a-InGaZnO (In:Ga:Zn = 1:3:2), hydroxyl's O at interstitial H (charge +1) by HSE06 on r2SCAN geometries (remark: such values missed their lab check; a learned potential made the glass) → mean magnitude of the ¹⁷O quadrupolar coupling constant C_Q over the 3 sites coordinated by 1 In and 2 Zn 5.14 MHz
adlayer of SiF on Si-terminated PtSi(011) (axes b < a < c), slab cell with a surface area of 1.58 nm² by optB88-vdW//rev-vdW-DF2 (remark: not checked against measurements; the surface itself rearranges) → Ē_f per adsorbate (θ = 10.8 nm⁻², zero of energy: HF(g), SiH4(g), H2(g)) -1.39 eV
amorphous Al2O3 with 7.2 OH per nm², reaction [C4H9O3P]H* + MoCl5 → [C4H9O3P]MoCl4* + HCl at a full inhibitor layer of butylphosphonic acid (bound by BuPO3H2 + OH* → PC4H10O3* + H2O; 5.4 per nm²), 1.11 nm² cell by optB88-vdW//r2SCAN+rVV10 (remark: not checked against measurements; a chelated product may be lower; one patch of a glass that a learned potential made; the reference layer relaxed to a lower form; the slab has a lower form) → energy of the separated products relative to the separated reactants 0.26 eV
Ru(tmm) adsorbed on Ru(10-11), tmm: trimethylenemethane by r2SCAN+rVV10//rev-vdW-DF2 (remark: the same calculation in rev-vdW-DF2 missed its lab check) → formation energy referenced to solid Ru and gas-phase CH4 and H2 3.07 eV
Be_Ga at the 180° (10-10) domain wall in wurtzite GaN, IDB* zigzag wall, q = -1, 99 Å² of wall per defect by r2SCAN on r2SCAN+rVV10 geometries (remark: not checked against measurements; uncorrected for its images' field, which can attract the wall) → energy of attraction between the defect and the domain wall (negative if they repel) 0.148 eV, defect energy offset between the two domains, magnitude 0.000 eV
B/P co-doped amorphous silica (3 B and 2 P per 14 Si, Si28B6P4O75 supercell), reaction Si-O + NH3 → Si-NH2 + H-O of one molecule with one Si-O bond, at one 1.66 Å bond selected for a low transition-state energy, attacked Si coordinated by 4 O, leaving O by 1 P and 1 Si, Si–O–P angle 123° by PBE0-D3(BJ) on r2SCAN+rVV10 geometries (remark: the glass is a bond-switching model) → theoretical Eg(Γ) before the molecule arrives 7.81 eV, theoretical reactant-state energy gap of the cell at the Gamma point (molecule alongside) 7.75 eV, theoretical electronic gap of the cell at k = 0 in the transition state (TS) 7.50 eV, theoretical zone-centre energy gap of the cell at the product geometry 6.96 eV
aqueous cleavage of the Si-C bond of Si(OH)3-C2H5 (a cluster model of a low-k film, as made or after a plasma) by F⁻, 3 additional explicit water molecules, 1 M etchant, associative mechanism by ωB97M-V/SMD//B3LYP-D4 (remark: this method missed its lab check) → G(reactant complex) − G(separated reactants) at 25 °C 18.0 kJ mol⁻¹, Gibbs energy of activation Δ‡G for TS1 measured from the isolated reactants (formation of the Si-F bond, 25 °C) 56.5 kJ mol⁻¹, G(adduct intermediate) − G(separated reactants) at 25 °C 51.8 kJ mol⁻¹, ΔG(isolated reactants → transition state 2) for Si–C cleavage accompanied by H transfer at 25 °C 171.1 kJ mol⁻¹, relative free energy of the product complex (PC) at 25 °C, with the sum of the isolated reactants set to zero -65.8 kJ mol⁻¹
amorphous SiBCN network in which 8% of the atoms are hydrogen (simulation cell Si28B24N54C8H10), reaction B-N + NH3 → B-NH2 + H-N of one molecule with one B-N bond, reaction at one typical bond 1.44 Å long, with 2 N and 1 C around the attacked boron and 2 B and 1 Si around the outgoing nitrogen, whose remaining bonds lie 98° and 129° from the reacting bond by r2SCAN+rVV10 (remark: this method missed its lab check on reaction energies; the glass is a bond-switching model; this glass's gap and easiest reactions may be those of defects; the attacked bond doesn't fully break) → Gibbs free energy of reaction at 25 °C with each gas at 1 bar 0.24 eV, Gibbs free energy of reaction at 400 °C with each gas at 1 bar 0.90 eV, Gibbs free energy of reaction at 900 °C with each gas at 1 bar 1.75 eV
a-InGaZnO (In:Ga:Zn = 2:1:1), In atom (neighbours O at 2.10, 2.13, 2.17, 2.17 and 2.19 Å; nearest metal In at 3.16 Å; 2.13 Å from the defect) at an O vacancy (charge +1; the missing O was bonded to 3 In; nearest metals In at 1.8 Å, In at 2.1 Å, In at 2.3 Å, In at 3.1 Å and Ga at 3.3 Å) by r2SCAN (remark: a learned potential made the glass; it may ionize in a larger cell; this form is never the stable one in HSE06) → local s spin magnetization inside the PAW sphere 0.022 electrons, α minus β p-electron population in the atom's PAW sphere 0.016 electrons, net spin of d character in the atom's projector augmented-wave sphere 0.008 electrons
intermediate in the aqueous cleavage of the Si-O bond of Si(OH)3-OGe(OH)3 (a cluster model of SiGe's oxide) by H3PO4, 3 further explicit waters, etchant at 1 mol/L, associative path; at this point: adduct by ωB97M-V/SMD//B3LYP-D4 → Wiberg bond index of the Si–O bond to the leaving group 0.66, partial charge on the central Si from IAO population analysis 1.88 e, leaving O atom charge (IAO) -0.97 e
CHOH* ⟶ COH* + H* at the Si-terminated (011) facet of IrSi (lattice constants b < a < c) by optB88-vdW//rev-vdW-DF2 (remark: the same calculation in rev-vdW-DF2 missed its lab check) → energy barrier for the surface reaction from the adsorbed initial state 1.21 eV
gaseous OsCp⁻, triplet, anion of: (cyclopentadienyl)osmium by ωB97M-V//ωB97X-D3(BJ) (remark: the singlet is spin-contaminated, so the true gap is probably about twice this; a ground state's spin is unsure) → E(singlet) − E(triplet) 0.15 eV